DFT results

rev-vdW-DF2 run on CH3CH(CH3)NCCH2 adsorbed on the Ni/Si-terminated NiSi(111) surface (remark: this method missed its lab check on binding energies) finished: harmonic ΔG_ads at 200 °C, 10 Pa = -1.13 eV, harmonic ΔG_ads at 300 °C, 10 Pa = -0.82 eV, harmonic ΔG_ads at 400 °C, 10 Pa = -0.51 eV
r²SCAN + transition-state theory run on H interstitial in 4:2:3 (In:Ga:Zn) amorphous In-Ga-Zn oxide, realization no. 5 of the 168-atom cell (remark: a learned potential made the glass; the activation energy is too high, to judge by measurements) finished: diffusion activation energy of the defect (charge state +1, 100–400 °C) = 1.48 eV, base-10 logarithm of the diffusivity prefactor D_0 in cm²/s in the +1 charge state, 100–400 °C = 0.0
r²SCAN+rVV10 run on AlCl3 at the β-Si3N4(0001) surface with F and NH densities of 6.0 and 6.0 per nm², non-dissociative adsorption, θ = 0.67 nm⁻² (remark: not checked against measurements; counts from the monomer, though the vapour can be largely dimers) finished: energy of adsorption, negative when adsorption is favorable = -1.08 eV
DD-PBE0 on HSE06 geometries run on α-quartz SiO2 (P3_221), interstitial N atom, charge 0, spin 1/2, about C1 symmetry, nucleus: O with 1 N at 1.31 Å, part of the defect and with the most spin finished: ¹⁷O Fermi contact term = -61.0 MHz, A_dip(¹⁷O) (A∥ = A_iso + 2A_dip) = -105 MHz, electric quadrupole interaction constant eQV_zz/h of O-17 = 15.8 MHz, site spin magnetisation (Voronoi-cell integration) = 0.602 electrons